Computed values

GaInCu$_2$O$_4$ (P$\bar{3}$m1, no. 164), Mg at the In position (MgIn) by r2SCAN with HSE06 band edges (remark: further charges may be stable) → ε(0/-1) − E$_v$ 0.50 eV, E$_c$ − ε(0/-1) 1.36 eV
In$_3$CuP$_2$Te$_2$ (P$\bar{4}$m2, no. 115), O at the P position (OP), Δμ at the growth limit of lowest defect ΔH$_f$ by r2SCAN+rVV10 with HSE06 band edges (remark: further charges may be stable) → defect formation energy at mid-gap 2.46 eV
GaMnSm$_3$S$_7$(11$\bar{2}$0) (P6$_3$, no. 173), top layer Sm, then SmS$_2$, from the bulk band edges by HSE06 hybrid DFT (remark: 4f levels left out) → CBM depth below vacuum 1.81 eV
Sn$_2$RhLa(010) (Cmcm, no. 63), top layer Sn, then La by r2SCAN meta-GGA → surface energy 1.10 J/m²
SnAu$_2$F$_8$(1$\bar{1}$1) (P$\bar{1}$, no. 2), top layer F, then F and AuF, from the bulk band edges by HSE06 hybrid DFT → VBM depth below vacuum 9.66 eV
ScAlO3 perovskite (Pnma), (001) surface, ending in O over 2 O and Sc by r2SCAN meta-GGA → calculated band gap at the surface 4.32 eV
SiAsTe$_3$ (R$\bar{3}$, no. 148), neutral vacant Si site (VSi), Si-rich growth conditions by r2SCAN+rVV10 → energy of formation with atoms fixed at their unrelaxed positions 2.81 eV, variation of the total magnetic moment 0.0 Bohr magnetons
Ca2Cu6P5 (I4/mmm), (001) surface, ending in half a plane of P over 2 Cu, P and Ca and, on the other side, ending in half a plane of P over Ca by r2SCAN meta-GGA → average surface energy of the two slab faces 0.99 J/m², tensile surface stress averaged over both faces and all in-plane directions 1.6 N/m